{"compound": "tetragonal BaSrOS", "space_group": "No. 123", "method": "PBE", "shear modulus (Hill average) [GPa]": 33.82, "Young's modulus (Hill average) [GPa]": 83.76, "elastic constant C11 [GPa]": 108.5, "elastic constant C12 [GPa]": 41.32, "elastic constant C13 [GPa]": 22.69}
{"compound": "HfSiN2O", "space_group": "P21", "system": "on the lattice of GeSiN2O", "method": "r²SCAN", "remark": "doubtful", "mean electron effective mass [electron masses]": 2.12}